When Si: silicon with 1 B and 1 Si added, structure fb6aee is calculated with PBEsol, the energy from the start is -0.37 eV. We ran PBEsol on HfO2: monoclinic HfO2 with 2 Ta added, and 2 Hf and 1 O removed, in charge state +2, structure d9c898 and found that its energy from the start is -0.39 eV.